Simulation summary

Task: estimate the DD-r2SCANH result for BiLi3O4 (Fmmm, #69).
Answer: theoretical bandgap 2.95 eV

Task: estimate the DFT-r2SCAN result for a neutral missing O atom (next to 2 Sn and 1 Zr) in HfO8Sn2Zr (Pm, #6) (24-atom cell, from the pure elements).
Answer: formation energy E_f 4.18 eV